At the DFT (PBEsol) level, In3NAsSb (Cm) (remark: without LO-TO splitting) shows a top optical phonon of 494 cm⁻¹.
According to PET-OMAD-S+D3(BJ) (machine-learned potential), In6TeS2Se3 (No. 8) (remark: without LO-TO splitting) has a top optical phonon of 292 cm⁻¹.
At the DFT (PBEsol) level, GaTi3C (No. 12) (remark: without LO-TO splitting) shows a top optical phonon of 654 cm⁻¹.
At the DFT (PBEsol) level, AgInSeTe (R3m) (remark: without LO-TO splitting) shows a top optical phonon of 171 cm⁻¹.